First-principles data

formula, space group, functional, remark, result
Au1 Ca2 I1 O2, R-3m, r2SCAN, -, hole mass (harmonic mean over directions) 0.587 m_e
F6 H3 K1 Na2, C2/m, r2SCAN, doubtful, hole mass (harmonic mean over directions) 2.941 m_e
S1 Se1 Sn4 Te2, R3m, r2SCAN, doubtful, hole mass (harmonic mean over directions) 0.150 m_e
zinc indium aluminum oxide (Zn2InAl3O8), R-3m, PBEsol, -, hole mass (harmonic mean over directions) 1.766 m_e; shear modulus (Hill average) 90.70 GPa; Young's modulus (Hill average) 233.1 GPa; elastic constant C11 308.0 GPa; elastic constant C12 111.7 GPa
Sr4S3O, C2/m, r2SCAN, -, hole mass (harmonic mean over directions) 0.571 m_e
potassium rubidium chromium hydride (KRbCrH5), Pmmm, r²SCAN+rVV10, not the ground state; doubtful, hole mass (harmonic mean over directions) 8.737 m_e
Ag1 O1 Se1 Y1, P4/nmm, rMS-RPBEl, -, hole mass (harmonic mean over directions) 0.490 m_e
TiAuIn, F-43m, MS0, -, hole mass (harmonic mean over directions) 0.904 m_e
KCa2Cd2As3, R-3m, r2SCAN, doubtful: the gap is so narrow that the bands may be inverted, hole mass (harmonic mean over directions) 0.064 m_e
Al1 As4 Ga4 In1 P2, C222, r2SCAN, -, hole mass (harmonic mean over directions) 0.181 m_e; highest zone-centre vibration of the computed cell 380.6 cm⁻¹; energy of mixing from InGa2PAs2 and AlGa2PAs2 in the I-4m2 structure 0.544 meV/atom
HfZr2SSe5, P3m1, PBEsol, doubtful: the gap is so narrow that the bands may be inverted, hole mass (harmonic mean over directions) 0.241 m_e
lithium indium oxide (LiInO2), R-3m, r²SCAN+rVV10, doubtful, hole mass (harmonic mean over directions) 1.152 m_e
calcium tin sulfide (CaSn2S3), I4/mmm, GLLB-SC, -, hole mass (harmonic mean over directions) 0.108 m_e
rubidium mercury scandium fluoride (RbHgScF6), P312, PBEsol, doubtful, hole mass (harmonic mean over directions) 6.637 m_e
aluminum tin telluride (AlSnTe3), P-31m, r²SCAN+rVV10, -, hole mass (harmonic mean over directions) 0.529 m_e
Ba1 Cl2 I2 Sr1, R3m, r²SCAN+D3(BJ)-ATM, -, hole mass (harmonic mean over directions) 1.102 m_e; highest zone-centre vibration of the computed cell 151.3 cm⁻¹
potassium copper sulfide (KCuS), Pnma, rev-vdW-DF2, doubtful, hole mass (harmonic mean over directions) 0.923 m_e
rubidium zinc chloride (Rb2ZnCl4), I4/mmm, vdW-DF-cx, doubtful, hole mass (harmonic mean over directions) 1.346 m_e
Ge1 Hf1 O8 Pb2, Cmm2, MGGAC, -, hole mass (harmonic mean over directions) 1.839 m_e
Al1 Ga2 N1 P2, I-4m2, LDA (VWN), -, hole mass (harmonic mean over directions) 0.253 m_e
BiAsSeTe2, P2/m, r²SCAN+rVV10, doubtful, hole mass (harmonic mean over directions) 0.260 m_e
silver zinc aluminum telluride (AgZnAlTe3), Cm, TM, doubtful, hole mass (harmonic mean over directions) 0.661 m_e
Mg2In2S3Te2, P-3m1, rev-vdW-DF2, -, hole mass (harmonic mean over directions) 0.250 m_e; shear modulus (Hill average) 16.69 GPa; Young's modulus (Hill average) 42.69 GPa; elastic constant C11 68.26 GPa; elastic constant C12 28.86 GPa
Mg3Zn3S2Se2Te2, C2, PBEsol, doubtful, hole mass (harmonic mean over directions) 0.359 m_e